First-principles data

Compound  Space group  Functional  Elastic constant C44 [GPa]  VRH Poisson's ratio  Vickers hardness predicted by an empirical model [GPa]  Polycrystalline longitudinal sound velocity [km/s]  Polycrystalline shear wave velocity [km/s]  Θ_D (elastic) [K]
Al4As3B2Sb3  P3m1  PET-OMat-S (machine-learned potential)  27.68  0.306  4.105  4.794  2.534  294.3